DFT results

## monoclinic FeAsSe in P2_1/c
DFT-PBEsol results
hole mass (harmonic mean over directions): 1.698 m_e

## tetragonal Cs2GeBr4ClI in I4mm
DFT (LDA) results
hole mass (harmonic mean over directions): 0.842 m_e

## tetragonal CsCdAs in P4/nmm
MS1 results
hole mass (harmonic mean over directions): 0.436 m_e

## tetragonal CsNa2TaSe4 in I-42m
mTASK results
hole mass (harmonic mean over directions): 1.884 m_e

## GeI2 in P63mc, sheet, 4 layers
GLLB-SC results
hole mass (harmonic mean over directions): 1.360 m_e

## RbK2OCl in P4/mbm
DFT-PBEsol results
hole mass (harmonic mean over directions): 1.065 m_e
shear modulus (Hill average): 11.81 GPa
Young's modulus (Hill average): 29.75 GPa
elastic constant C11: 31.67 GPa
elastic constant C12: 14.58 GPa
elastic constant C13: 11.29 GPa

## triclinic Mg2Hg4S2Te3Se in P1
DFT-r2SCAN results
remark: doubtful
hole mass (harmonic mean over directions): 0.155 m_e

## triclinic SiGe3S8 in P1
rVV10 results
remark: doubtful
hole mass (harmonic mean over directions): 1.417 m_e

## rhombohedral arsenic(III) telluride, 2D slab, 3 layers
r2SCAN+D3(BJ) results
hole mass (harmonic mean over directions): 0.408 m_e

## monoclinic Ag4SiGeS6 in Cm
LMBJ results
hole mass (harmonic mean over directions): 1.159 m_e

## monoclinic Mg2Cd2SeTe3 in Pm
DFT-PBEsol results
hole mass (harmonic mean over directions): 0.372 m_e
shear modulus (Hill average): 12.80 GPa
Young's modulus (Hill average): 34.77 GPa
Poisson's ratio (Hill average): 0.359
longitudinal speed of sound in a polycrystal: 3.482 km/s
transverse speed of sound in a polycrystal: 1.635 km/s

## monoclinic Al4PAsSb2 in Cm
DFT-r2SCAN results
hole mass (harmonic mean over directions): 0.252 m_e